Calculated properties

crystal & symmetry & theory & result \\
\hline
Hf4Ta5Si6N18 & C2/m & r²SCAN & magnetic moment 0.00 μB/atom \\
orthorhombic GeSCl$_2$ & Pna2$_1$ & an optimally tuned hybrid with spin-orbit coupling & theoretical band gap 6.41 eV \\